{"formula": "amorphous Ga-Zn oxide (Ga:Zn = 2:1)", "case": "Ga atom (bonded to 4 O; 3.34 Å from the defect) at interstitial H (charge +1; as a hydroxyl; nearest metals Ga at 2.4 Å, Ga at 2.4 Å, Ga at 2.6 Å, Ga at 2.9 Å and Ga at 2.9 Å)", "xc": "DFT (r2SCAN)", "remark": "such values missed their lab check; a learned potential made the glass; includes a lasting rearrangement of the glass", "quadrupole coupling C_Q of ⁷¹Ga [MHz]": -17.4, "field-gradient asymmetry η": 0.63}
{"formula": "GaN", "case": "substitutional W on the Ga site, charge state +1, 2 unpaired electrons, free-carrier scattering neglected, defect concentration 1 × 10²⁰ cm⁻³, directionally averaged", "xc": "PBEsol (partly with r2SCAN force constants) + T-matrix and Boltzmann transport", "remark": "the same calculation in r2SCAN missed its lab check on dopants that give free carriers; the defect's scattering is probably a little low; leaves out scattering by the defect's spin or reorientation; from a small supercell, whose images affect the defect strongly", "reduction of the lattice thermal conductivity at 300 K [%]": 61, "added thermal resistivity at 300 K [m K/kW]": 7.0}
{"formula": "a-SiO_x with x = 1.75 (simulation cell: Si₄₀O₇₀)", "case": "one He atom, at one cell's bottleneck, in a ring of 8 Si and 7 O atoms, centred 2.25 Å from the nearest atom of the undisturbed glass, closest contact He to O 2.35 Å, at the transition state", "xc": "r2SCAN+rVV10", "remark": "the glass is a bond-switching model", "Bader charge of He [e]": -0.02, "largest displacement of an atom of the glass [Å]": 0.11, "strain energy of the glass [eV]": 0.04}
{"formula": "surface reaction MoF₆_ads → MoF₅_ads + F_ads on Mo(110) with 10.7 × 10¹⁴ cm⁻² of preadsorbed O", "case": "lateral cell area: 1.12 nm²", "xc": "r2SCAN+rVV10//rev-vdW-DF2", "remark": "the same calculation in rev-vdW-DF2 missed its lab check on clean surfaces' barriers; the layer rearranges into a higher form than its reference, and a lower one may exist; an adsorbed state may be short-lived; the layer has a lower arrangement that the search missed", "activation barrier from the adsorbed reactant [eV]": 0.26}
{"formula": "interstitial O near the interface of amorphous ZrO2 on amorphous Al2O3", "case": "4.3 Å into the amorphous ZrO2 from interface 1, bonded to 1 O + 2 Zr at charge +2, bonded to 3 Zr at charge -2", "xc": "TASK", "remark": "one site in one model; a metastable level in HSE06; the glass itself may hold the carrier; its depth differs with its charge; the same calculation in HSE06 missed its lab check", "transition level above valence band of amorphous ZrO2 (-1/-2) [eV]": 0.45}
{"formula": "amorphous Ga-Zn oxide (Ga:Zn = 1:2)", "case": "O atom (bonded to 1 Ga and 3 Zn; 3.35 Å from the defect) at interstitial H (charge -1; as H on metal; nearest metals Zn at 1.6 Å, Zn at 1.7 Å, Zn at 2.0 Å, Zn at 2.7 Å and Zn at 3.4 Å)", "xc": "DFT (r2SCAN)", "remark": "such values missed their lab check; a learned potential made the glass; usually not the lowest form at this charge", "quadrupole coupling C_Q of ¹⁷O [MHz]": 4.08, "field-gradient asymmetry η": 0.71}
{"formula": "surface reaction CH₃C(O)CHCCH₂(ads) → CH₃C(O)CHCCH(ads) + H(ads) on ScSi(010) with mixed Sc/Si termination (c < a < b)", "xc": "harmonic transition-state theory on optB88-vdW//rev-vdW-DF2", "remark": "the same calculation in rev-vdW-DF2 missed its lab check on barriers", "log10 of the forward rate constant in s⁻¹ (200 °C)": 4.7, "log10 of the forward rate constant in s⁻¹ (300 °C)": 6.2, "log10 of the forward rate constant in s⁻¹ (400 °C)": 7.2, "log10 of the backward rate constant in s⁻¹ (300 °C, per site at unit coverages)": 5.0, "log10 of the reaction probability per collision from the gas (300 °C)": 0.0}
{"formula": "reaction SiH2I2* → SiH2I* + I* on Ni-terminated δ-Ni2Si(100) (axes b < a < c) precovered with 5.7 I per nm²", "case": "lateral cell area: 1.05 nm²", "xc": "rev-vdW-DF2", "remark": "a lower path, on which other bonds change too, may exist", "Si-I distance in the transition state (breaking bond) [Å]": 3.24, "magnitude of the transition state's imaginary frequency (rigid slab) [cm-1]": 51, "net Bader charge on the adsorbate in the transition state [e]": -0.22, "zero-point correction to the forward barrier [eV]": -0.01}
{"formula": "non-crystalline Ga₂O₃", "case": "O atom (bonded to 3 Ga at 1.82 to 1.93 Å) (the higher in coupling of 2 such), melt-quench model no. 8, without defects", "xc": "DFT (r2SCAN)", "remark": "such values missed their lab check; a learned potential made the glass", "quadrupole coupling C_Q of ¹⁷O [MHz]": 5.91, "field-gradient asymmetry η": 0.15}
{"formula": "Cu", "sg": "Fm3̄m, no. 225", "case": "substitutional Zn-F pair (both on Cu sites), 108-site cell, d_pair = 2.35 Å, site-to-site distance 2.53 Å, 3 host neighbors in common", "xc": "DFT (r2SCAN)", "change in the relaxation volume on pairing [Å³]": 0.0, "largest displacement of a host atom [Å]": 0.09, "Bader charge of Zn [e]": 0.38, "shortest Zn-Cu distance [Å]": 2.53, "displacement of Zn off the lattice site [Å]": 0.01, "Bader charge of F [e]": -0.76}
{"formula": "Ga DB backed by three N atoms near the interface of SiO₂ with the polar faces of GaN", "case": "0.7 Å into the GaN from interface 1, the Ga face, (0001), of GaN against SiO2, total charge 0, reaction: among the atoms of Ga-F + H2O, a step that breaks Ga-F, Ga-O and Ga-O and forms Ga-O, Ga-O and Ga-F", "xc": "DFT (r2SCAN)", "remark": "one path at one site in one model; a more direct path may be much lower; not checked against measurements", "energy of the transition state relative to the neutral passivated site alone and H2O in the gas [eV]": 0.02}
{"formula": "bare θ-TaN(0001), ending in Ta", "case": "C atom (in C2H6Si; bonded to 3 H and Si, and to Ta of the surface) of reacted SiMe3Cl (split into C2H6Si (on Ta), CH3 (on Ta) and Cl (on Ta)), coverage = 1.12/nm2", "xc": "RPBE ΔSCF on r2SCAN+rVV10 geometries", "remark": "not checked against measurements; the surface is metastable, as it has a lower form; other products may be lower", "core-level C 1s binding-energy shift (relative to C bonded to 3 H and Si in gaseous SiMe3Cl, after adding the adsorbate-free surface's work function) [eV]": -1.32}
{"formula": "a-InGaZnO (In:Ga:Zn = 2:3:1)", "case": "O atom (bonded to 2 Ga and 1 Zn at 1.82 to 1.98 Å), melt-quench model no. 4, without defects", "xc": "DFT (r2SCAN)", "remark": "such values missed their lab check; a learned potential made the glass", "quadrupole coupling C_Q of ¹⁷O [MHz]": 3.93, "field-gradient asymmetry η": 0.52}
{"formula": "the aqueous cleavage of the Si-N bond of Si(NH2)(OH)2-N(SiH3)2 (a cluster model of silicon nitride) by OH⁻ with N(CH3)4⁺", "case": "3 further explicit waters, etchant at 1 mol/L, its parts already together, associative path", "xc": "r2SCAN-D4/SMD//B3LYP-D4", "remark": "this method missed its lab check; in ωB97M-V/SMD it lies below a neighboring minimum, so is no barrier from that side", "Gibbs energy of the third transition state relative to the separated reactants (H transfer, 25 °C) [kJ/mol]": -7.1}
{"formula": "A-La₂O₃", "case": "substitutional Ge on the La site, q = 0, S = 1/2, approximately C_3v symmetry", "xc": "DD-PBE0 on HSE06 geometries", "remark": "this charge is never the stable one", "net spin on all the Ge atoms [electrons]": 0.43, "net spin on all the La atoms [electrons]": 0.06, "net spin on all the O atoms [electrons]": 0.51}
{"formula": "pre-reaction complex of the gas-phase protolysis Nb(NH₂)F₄ + NH₃ → Nb(NH₂)₂F₃ + HF", "case": "multiplicity: singlet", "xc": "ωB97X-D3(BJ)", "Nb-F distance (bond that the reaction breaks) [Å]": 1.89, "Nb-F Mayer bond order (bond that the reaction breaks)": 0.88, "H-N distance (bond that the reaction breaks) [Å]": 1.02, "H-N Mayer bond order (bond that the reaction breaks)": 0.97, "Nb-N distance (bond that the reaction forms) [Å]": 2.38, "Nb-N Mayer bond order (bond that the reaction forms)": 0.37}